Computed values

Cl substituting for Mo at the coincidence interface of tetragonal MoSi2(110) with TiN(001), one solute atom per 1.06 nm², matched at 6:12 surface cells, rotated by 1.7°, TiN strained by 2.7% and -3.8% by GGA-PBEsol (remark: not checked against measurements; an idealized interface, with no sites tried inside the TiN; the solute relaxes over 1 Å off that site) => lowest segregation energy, referenced to a substitutional site in bulk MoSi2 (negative values favour segregation) -4.22 eV
C on the Si site at the tetragonal MoSi2(110)/Ru(0001) coincidence interface, substituting for Si on the interface plane, one solute atom per 1.24 nm², matched at 7:19 surface cells, rotated by 4.2°, Ru strained by 1.6% and 1.3% by r²SCAN (remark: not checked against measurements; an idealized interface, with no sites tried inside the Ru; the solute relaxes over 1 Å off that site) => ΔE_seg from a substitutional site in bulk MoSi2 (negative = attractive) -1.12 eV
S on the Si site at the tetragonal MoSi2(110)/Ti(0001) coincidence interface, areal solute density 1/0.71 nm⁻², commensurate 4:9 surface cells, θ = 0.1°, ε(Ti) = 2.8%, 2.5% by GGA-PBEsol (remark: not checked against measurements; an idealized interface, with no sites tried inside the Ti; a lower structure may exist; a lower, rearranged form isn't counted) => lowest segregation energy, referenced to a substitutional site in bulk MoSi2 (negative values favour segregation) -1.57 eV
C11b MoSi2 with Sb substituted on Si sites at the (103)[010] symmetric tilt grain boundary, 1 solute atom per 0.99 nm² by r²SCAN (remark: not checked against measurements) => lowest segregation energy, referenced to a substitutional site in bulk MoSi2 (negative values favour segregation) -0.05 eV